Computed values

(101) surface of α-cristobalite SiO2 bearing 2.4 trimethylsiloxy and 2.4 OH groups per square nanometer, C atom (in CHF2; bonded to H and 2 F, and to C of the surface) of reacted CF2 (turned into CHF2 (with H from the slab, on C)), coverage 0.61 per nm² by r²SCAN+rVV10 (remark: one of several forms of this termination; other products may be lower) → r(C-H) 1.09 Å, smallest bond length d(C–F) 1.37 Å, maximum C–F bond length 1.39 Å, d(C_ads–C_surf) 1.50 Å, height along the surface normal, measured from the adsorbate-free slab's topmost heavy atom -0.4 Å
clean Mo(110) surface, C atom (in C4H10Ga; bonded to 2 H, C and Ga) of reacted GaEt3 (split into C4H10Ga (on Mo) and C2H5 (on Mo)), coverage 0.89 per nm² by r²SCAN+rVV10 (remark: other products may be lower) → r(C-H) 1.09 Å, d(C–C) 1.53 Å, r(C-Ga) 1.99 Å, height along the surface normal, measured from the adsorbate-free slab's topmost heavy atom 3.9 Å
(2×2)-O/Ru(0001) (0.25 ML, hcp hollow), C atom (bonded to 2 H, C and Si) of intact adsorbed Si(nPr)Cl3, coverage 0.99 per nm² by r²SCAN+rVV10 (remark: at best metastable, as a reacted form is lower) → r(C-H) 1.10 Å, d(C–C) 1.53 Å, r(C-Si) 1.85 Å, height along the surface normal, measured from the adsorbate-free slab's topmost heavy atom 2.5 Å